Calculations on ZrCu2Ni2Ga (space group Imm2) with PET-OMat-S (machine-learned potential) yield a lowest zone-centre optic mode frequency (negative when imaginary) of 53.77 1/cm. Calculations on Ce$_2$N$_2$S (space group P$\bar{3}$m1) (keeping the Ce$_2$N$_2$Se lattice) with PBEsol yield a lowest zone-centre optic mode frequency (negative when imaginary) of 111.9 1/cm. With HSE06, we obtain for Cd$_2$Cs$_4$SiSn (space group Amm2) a lowest zone-centre optic mode frequency (negative when imaginary) of 29.24 1/cm. With r²SCAN, we obtain for As$_4$CdGe$_2$Mg (space group I$\bar{4}$) (ε = +2% along [100], all other strain components zero) a lowest zone-centre optic mode frequency (negative when imaginary) of 60.55 1/cm. Calculations on AuGeSb (space group P3m1) (keeping the AuGeAs lattice) with HSE06 yield a lowest zone-centre optic mode frequency (negative when imaginary) of 133.8 1/cm. Calculations on AlRh$_2$Zn (space group Fm$\bar{3}$m) with HISS yield a lowest zone-centre optic mode frequency (negative when imaginary) of 220.2 1/cm. Calculations on CuTe$_2$Y (space group R3m) (keeping the CuInTe$_2$ lattice) with r²SCAN yield a lowest zone-centre optic mode frequency (negative when imaginary) of 15.44 1/cm. With PBEsol, we obtain for CdSSe$_2$TeZn$_3$ (space group P1) (ε = +1.6% along [001], all other strain components zero) a lowest zone-centre optic mode frequency (negative when imaginary) of 57.79 1/cm. Calculations on CaIrMnSi$_2$ (space group I$\bar{4}$m2) with MACE-MPA-0 (machine-learned potential) yield a lowest zone-centre optic mode frequency (negative when imaginary) of 133.5 1/cm. With r2SCAN+D3(BJ)-ATM, we obtain for PtN2 (space group Pa-3) (+2.4% biaxial strain in the (001) plane) a lowest zone-centre optic mode frequency (negative when imaginary) of 169.3 1/cm, an ε$_∞$ (isotropic average) of 20.92 and a mean long-wavelength refractive index of 4.574. Calculations on BPSi$_2$ (space group I$\bar{4}$2d) (pressurized to 8 GPa) with vdW-DF3-opt1 yield a lowest zone-centre optic mode frequency (negative when imaginary) of 190.5 1/cm. Calculations on CoNi$_5$ (space group P4/mmm) (uniaxial strain ε = -0.8% along [110]) with r²SCAN yield a lowest zone-centre optic mode frequency (negative when imaginary) of 111.6 1/cm.